{"formula": "Si-N cleavage reaction in the SiN_x wet etch by aqueous H3PO4 (model cluster Si(NHSiH3)F2-NHSiH3)", "case": "with 3 extra explicit water molecules and 1 M etchant, via an associative route", "xc": "LC-ωPBE-D3(BJ)/SMD//B3LYP-D4", "remark": "this method missed its lab check", "Gibbs energy of the product complex relative to the separated reactants (25 °C) [kJ/mol]": -35.5}
{"formula": "aqueous-phase Si–F bond scission in Si(OH)3-F by water (aided by NH3)", "case": "with 3 extra explicit water molecules and 1 M etchant, via an associative route", "xc": "r2SCAN-D4/SMD//B3LYP-D4", "remark": "this method missed its lab check", "Gibbs energy of the product complex relative to the separated reactants (25 °C) [kJ/mol]": -11.9}
{"formula": "acid attack by aqueous H3O⁺ on the silicon nitride model cluster Si(NH2)2F-NHSiH3 with hydrolysis of its Si–N bond", "case": "no further explicit waters, etchant at 1 mol/L, associative path", "xc": "ωB97M-V/C-PCM//B3LYP-D4", "remark": "this method missed its lab check; with so few waters the separated reactants lie too high, so the etchant seems too reactive", "Gibbs energy of the product complex relative to the separated reactants (25 °C) [kJ/mol]": -105.5}
{"formula": "the aqueous oxidation of the Si-Sn bond of SiH2(OH)-SnH3 (a cluster model of SiGeSn) by HO2⁻", "case": "3 further explicit waters, etchant at 1 mol/L, multistep oxidation", "xc": "r2SCAN-D4/SMD//B3LYP-D4", "remark": "this method missed its lab check", "Gibbs energy of the product complex relative to the separated reactants (25 °C) [kJ/mol]": -454.2}
{"formula": "the aqueous cleavage of the Hf-O bond of Hf(OH)3-OHf(OH)3 (a cluster model of HfO2) by H2PO4⁻", "case": "3 further explicit waters, etchant at 1 mol/L, a path on which the metal first binds the new group", "xc": "r2SCAN-D4/SMD//B3LYP-D4", "remark": "this method missed its lab check; includes the metal's uptake of water; the metal may hold too few waters; forms with a further bridge, which can be much lower, were left out", "Gibbs energy of the product complex relative to the separated reactants (25 °C) [kJ/mol]": -70.5}
{"formula": "the aqueous cleavage of the Si-O bond of Si(OH)3-OZr(OH)3 (a cluster model of a silicate of Zr) by HF2⁻", "case": "3 further explicit waters, etchant at 1 mol/L, associative path", "xc": "PBE0-D3(BJ)/SMD//B3LYP-D4", "remark": "this method missed its lab check; includes the metal's uptake of water; the metal may hold too few waters; forms with a further bridge, which can be much lower, were left out", "Gibbs energy of the product complex relative to the separated reactants (25 °C) [kJ/mol]": -26.8}
{"formula": "the aqueous cleavage of the Si-O bond of SiF3-OSi(NH2)3 (a cluster model of silicon oxynitride) by acid hydrolysis with H3O⁺", "case": "3 further explicit waters, etchant at 1 mol/L, associative path", "xc": "ωB97M-V/C-PCM//B3LYP-D4", "remark": "this method missed its lab check", "Gibbs energy of the product complex relative to the separated reactants (25 °C) [kJ/mol]": -26.1}
{"formula": "aqueous cleavage of the Si-P bond of SiH2(OH)-PH2 (a cluster model of phosphorus-doped silicon) by F⁻", "case": "with 3 extra explicit water molecules and 1 M etchant, via an associative route", "xc": "DLPNO-CCSD(T)/CBS//B3LYP-D4 plus ωB97M-V/SMD solvation", "remark": "this method missed its lab check", "Gibbs energy of the product complex relative to the separated reactants (25 °C) [kJ/mol]": -40.9}
{"formula": "H3PO4-promoted hydrolytic cleavage of the Si–O bond of Si(NH2)(OH)2-OSiH3 (a cluster representing silicon oxynitride) in water", "case": "with 3 extra explicit water molecules and 1 M etchant, via an associative route", "xc": "LC-ωPBE-D3(BJ)/SMD//B3LYP-D4", "remark": "this method missed its lab check", "Gibbs energy of the product complex relative to the separated reactants (25 °C) [kJ/mol]": 18.8}
{"formula": "the aqueous cleavage of the Si-Si bond of Si(OSiH3)3-SiH3 (a cluster model of silicon under its native oxide) by HF", "case": "3 further explicit waters, etchant at 1 mol/L, associative path", "xc": "PBE0-D3(BJ)/SMD//B3LYP-D4", "remark": "this method missed its lab check", "Gibbs energy of the product complex relative to the separated reactants (25 °C) [kJ/mol]": -65.9}
{"formula": "the aqueous cleavage of the Sn-O bond of Sn(CH3)(OH)2-OSn(OH)2CH3 (a cluster model of a tin-oxo resist) by H2O2 (keeping its O-O bond)", "case": "3 further explicit waters, etchant at 1 mol/L, a path on which the metal first binds the new group", "xc": "PBE0-D3(BJ)/SMD//B3LYP-D4", "remark": "this method missed its lab check; includes the metal's uptake of water; the metal may hold too few waters; forms with a further bridge, which can be much lower, were left out", "Gibbs energy of the product complex relative to the separated reactants (25 °C) [kJ/mol]": 5.1}
{"formula": "cleavage of the Si–Si bond in the Si cluster model Si(SiH3)F2-SiH3 by aqueous HF2⁻", "case": "with 3 extra explicit water molecules and 1 M etchant, via an associative route", "xc": "DLPNO-CCSD(T)/CBS//B3LYP-D4 plus ωB97M-V/SMD solvation", "remark": "this method missed its lab check", "Gibbs energy of the product complex relative to the separated reactants (25 °C) [kJ/mol]": -140.3}
{"formula": "aqueous cleavage of the Si-N bond of Si(NH2)3-NHSiH3 (a cluster model of silicon nitride) by H2O2 (keeping its O-O bond)", "case": "with 3 extra explicit water molecules and 1 M etchant, via an associative route", "xc": "LC-ωPBE-D3(BJ)/SMD//B3LYP-D4", "remark": "this method missed its lab check", "Gibbs energy of the product complex relative to the separated reactants (25 °C) [kJ/mol]": -40.0}
{"formula": "the aqueous cleavage of the Si-O bond of Si(OH)3-OAl(OH)3⁻ (a cluster model of a silicate of Al) by H3PO4", "case": "3 further explicit waters, etchant at 1 mol/L, associative path", "xc": "ωB97M-V/SMD//B3LYP-D4", "remark": "this method missed its lab check; includes the metal's uptake of water; the metal may hold too few waters; forms with a further bridge, which can be much lower, were left out", "Gibbs energy of the product complex relative to the separated reactants (25 °C) [kJ/mol]": -5.0}
{"formula": "HF2⁻ attack on a Si(NH2)3-CH2SiH3 cluster representing SiCN with Si–C bond rupture in aqueous medium", "case": "with 3 extra explicit water molecules and 1 M etchant, via an associative route", "xc": "ωB97M-V/SMD//B3LYP-D4", "remark": "this method missed its lab check", "Gibbs energy of the product complex relative to the separated reactants (25 °C) [kJ/mol]": -105.9}
{"formula": "wet-etch reaction in which aqueous F⁻ breaks the Si-Si bond of silicon modeled as a Si(OH)3-SiH3 cluster", "case": "with 2 extra explicit water molecules and 1 M etchant, via an associative route", "xc": "r2SCAN-D4/SMD//B3LYP-D4", "remark": "this method missed its lab check", "Gibbs energy of the product complex relative to the separated reactants (25 °C) [kJ/mol]": -93.2}
{"formula": "Ge–O bond cleavage in Ge(OH)2F-OGe(OH)3 (a cluster model of GeO2) by HCl in aqueous solution", "case": "3 extra explicit H2O, [preassociated etchant] = 1 M, associative mechanism", "xc": "ωB97M-V/SMD//B3LYP-D4", "remark": "this method missed its lab check", "Gibbs energy of the product complex relative to the separated reactants (25 °C) [kJ/mol]": 1.4}
{"formula": "the aqueous cleavage of the Si-Si bond of Si(SiH3)(OH)F-SiH3 (a cluster model of silicon) by OH⁻", "case": "3 further explicit waters, etchant at 1 mol/L, associative path", "xc": "LC-ωPBE-D3(BJ)/SMD//B3LYP-D4", "remark": "this method missed its lab check", "Gibbs energy of the product complex relative to the separated reactants (25 °C) [kJ/mol]": -124.2}
{"formula": "Si–N bond cleavage by F⁻ in the silicon nitride cluster model Si(NH2)3-NH2 in aqueous solution", "case": "with 3 extra explicit water molecules and 1 M etchant, via an associative route", "xc": "r2SCAN-D4/SMD//B3LYP-D4", "remark": "this method missed its lab check", "Gibbs energy of the product complex relative to the separated reactants (25 °C) [kJ/mol]": -11.8}
{"formula": "water attack on cluster-modeled B2O3 (B(OH)2-OB(OH)2) with B-O bond rupture in aqueous solution", "case": "associative reaction in pure water with 3 more waters included explicitly", "xc": "r2SCAN-D4/SMD//B3LYP-D4", "remark": "this method missed its lab check", "Gibbs energy of the product complex relative to the separated reactants (25 °C) [kJ/mol]": -0.5}
{"formula": "water attack on cluster-modeled SiGe (Si(GeH3)2(OH)-GeH3) with Si-Ge bond rupture in aqueous solution", "case": "associative reaction in pure water with 3 more waters included explicitly", "xc": "LC-ωPBE-D3(BJ)/SMD//B3LYP-D4", "remark": "this method missed its lab check", "Gibbs energy of the product complex relative to the separated reactants (25 °C) [kJ/mol]": -54.9}
{"formula": "aqueous-phase B–O hydrolysis of the borosilicate glass model B(OH)F–OSi(OH)3 with H3O⁺ as the acid", "case": "with 3 extra explicit water molecules and 1 M etchant, via an associative route", "xc": "ωB97M-V/SMD//B3LYP-D4", "remark": "this method missed its lab check; probably too high, as the hydronium must stay beside the bond", "Gibbs energy of the product complex relative to the separated reactants (25 °C) [kJ/mol]": 36.6}
{"formula": "the aqueous cleavage of the Si-N bond of Si(NH2)2-NH in the ring Si(NH2)2NH(SiH2NH)2 (a cluster model of silicon nitride) by HF2⁻", "case": "3 further explicit waters, etchant at 1 mol/L, associative path", "xc": "r2SCAN-D4/SMD//B3LYP-D4", "remark": "this method missed its lab check", "Gibbs energy of the product complex relative to the separated reactants (25 °C) [kJ/mol]": -68.9}
{"formula": "Zr-N bond-breaking reaction in wet etching of an oxidized zirconium nitride surface (modeled as the cluster Zr(OH)3-NH2) by aqueous HF2⁻", "case": "3 additional explicit waters, etchant concentration 1 mol/L, via initial coordination of the entering group to the metal", "xc": "LC-ωPBE-D3(BJ)/SMD//B3LYP-D4", "remark": "this method missed its lab check; includes the metal's uptake of water; the metal may hold too few waters", "Gibbs energy of the product complex relative to the separated reactants (25 °C) [kJ/mol]": -144.6}
{"formula": "the aqueous cleavage of the Si-N bond of SiF3-N(SiH3)2 (a cluster model of silicon nitride) by H3PO4", "case": "3 further explicit waters, etchant at 1 mol/L, associative path", "xc": "DLPNO-CCSD(T)/CBS//B3LYP-D4 plus ωB97M-V/SMD solvation", "remark": "this method missed its lab check", "Gibbs energy of the product complex relative to the separated reactants (25 °C) [kJ/mol]": -1.8}
{"formula": "the aqueous cleavage of the In-N bond of In(OH)2(H2O)-NHIn(OH)2(H2O) (a cluster model of InN) by H3PO4", "case": "3 further explicit waters, etchant at 1 mol/L, a path on which the metal first binds the new group", "xc": "LC-ωPBE-D3(BJ)/SMD//B3LYP-D4", "remark": "this method missed its lab check; includes the metal's uptake of water; the metal may hold too few waters; forms with a further bridge, which can be much lower, were left out", "Gibbs energy of the product complex relative to the separated reactants (25 °C) [kJ/mol]": -79.2}
{"formula": "HF2⁻ attack on a B(OH)2-NHSiH3 cluster representing SiBN with B–N bond rupture in aqueous medium", "case": "with 3 extra explicit water molecules and 1 M etchant, via an associative route", "xc": "LC-ωPBE-D3(BJ)/SMD//B3LYP-D4", "remark": "this method missed its lab check", "Gibbs energy of the product complex relative to the separated reactants (25 °C) [kJ/mol]": 15.3}
{"formula": "Si-N cleavage reaction in the SiN_x wet etch by aqueous HF (model cluster Si(OH)2F-NHSiH3)", "case": "with 3 extra explicit water molecules and 1 M etchant, via an associative route", "xc": "LC-ωPBE-D3(BJ)/SMD//B3LYP-D4", "remark": "this method missed its lab check", "Gibbs energy of the product complex relative to the separated reactants (25 °C) [kJ/mol]": -36.0}
{"formula": "H3O⁺-assisted cleavage of the Si–O bond by HF in water for the Si(OH)2F-OSi(OH)3 cluster model of SiO2", "case": "3 extra explicit H2O, [preassociated etchant] = 1 M, associative mechanism", "xc": "PBE0-D3(BJ)/SMD//B3LYP-D4", "remark": "this method missed its lab check", "Gibbs energy of the product complex relative to the separated reactants (25 °C) [kJ/mol]": 13.9}
{"formula": "F⁻-mediated Si–N bond scission in aqueous solution at a Si(NH2)-NH vertex of the Si4(NH)6 cage (silicon nitride cluster model, H on the other vertices)", "case": "with 3 extra explicit water molecules and 1 M etchant, via an associative route", "xc": "ωB97M-V/C-PCM//B3LYP-D4", "remark": "this method missed its lab check", "Gibbs energy of the product complex relative to the separated reactants (25 °C) [kJ/mol]": -17.7}
{"formula": "the aqueous cleavage of the Si-H bond of Si(OH)2F-H by F⁻", "case": "3 further explicit waters, etchant at 1 mol/L, associative path", "xc": "PBE0-D3(BJ)/SMD//B3LYP-D4", "remark": "this method missed its lab check", "Gibbs energy of the product complex relative to the separated reactants (25 °C) [kJ/mol]": -75.0}
{"formula": "the aqueous cleavage of the Sn-O bond of Sn(OH)3-OSn(OH)3 (a cluster model of SnO2) by H2O2 (keeping its O-O bond)", "case": "3 further explicit waters, etchant at 1 mol/L, a path on which the metal first binds the new group", "xc": "ωB97M-V/SMD//B3LYP-D4", "remark": "this method missed its lab check; includes the metal's uptake of water; the metal may hold too few waters; forms with a further bridge, which can be much lower, were left out", "Gibbs energy of the product complex relative to the separated reactants (25 °C) [kJ/mol]": -28.9}